First-principles data

Within DFT (LDA), Sc3Ir2Ag (No. 123) is found to have a mean atomic volume of 16.7 Å3/atom.
ZnSiN2 (No. 166) was studied in DFT-PBEsol, where its mean atomic volume equals 8.5 Å3/atom.